Formula	System	Method	Remark	Formation energy from gas-phase (allyl)(cyclopentadienyl)nickel [eV]
Ni(CH2CHCH2)Cp adsorbed on Ni/Si-terminated NiSi(111) precovered with 1.7 CH2CHCH2 per nm²	A = 1.16 nm²	r2SCAN+rVV10//rev-vdW-DF2	the same calculation in rev-vdW-DF2 missed its lab check on clean surfaces	-2.03